Simulation summary

| crystal | space group | method | cell volume per atom [Å3/atom] |
|---|---|---|---|
| Ga$_{2}$AgSr$_{3}$ | #65 | r2SCAN | 29.3 |
| ZnNi3B4O10 | No. 1 | r2SCAN+U | 9.4 |
| SnBF$_{5}$ | #9 | r2SCAN+rVV10 | 14.0 |
| VBO$_{4}$ | #82 | r2SCAN | 14.0 |